First-principles data

We ran DD-RSH-CAM on Sᵢ in Sr₄Se₃S (space group R-3m) (remark: further charges may be stable) and found that its transition level (0/2-) above E_v is 3.29 eV and its transition level (0/2-) below E_c is 0.49 eV.

We ran DFT-HSE06 on Te(Si) in CdAg₂SiTe₄ (space group I-42m) and found that its donor level (+/0) above E_v is 0.15 eV, its donor level (+/0) below E_c is 0.96 eV, its acceptor level (0/-) above E_v is 1.11 eV and its acceptor level (0/-) below E_c is 0.00 eV.

We ran DFT-HSE06 on La(Ba) in Sn₄Zn₃BaO₁₂ (space group Im-3) and found that its donor level (+/0) above E_v is 2.95 eV and its donor level (+/0) below E_c is 0.00 eV.

We ran DD-RSH-CAM on As(S) in NbS₄ (space group C2/c) (site 8f at 0.25 0.44 0.56) and found that its acceptor level (0/-) above E_v is 0.93 eV and its acceptor level (0/-) below E_c is 0.93 eV.

When the (v(S) + Hᵢ) complex in zinc-blende ZnS is calculated with DFT-r2SCAN, the transition level (3+/+) above E_v is -0.24 eV and the transition level (+/-) above E_v is 2.00 eV.

When Hᵢ in trigonal K₂GeF₆ is calculated with DFT-HSE06, the transition level (+/-) above E_v is 6.34 eV and the transition level (+/-) below E_c is 2.40 eV.

We ran r2SCAN with HSE06 band edges on v(Ga) in Ga₂SrGe₂O₈ (space group P2₁/c) (site 4e at 0.43 0.08 0.73) (remark: further charges may be stable) and found that its transition level (-/3-) above E_v is 3.14 eV and its transition level (-/3-) below E_c is 2.01 eV.

We ran DFT-HSE06 on v(Be) in Be₂Ge₂AsP₃ (space group C2) and found that its double donor level (2+/+) above E_v is 0.30 eV and its double donor level (2+/+) below E_c is 1.19 eV.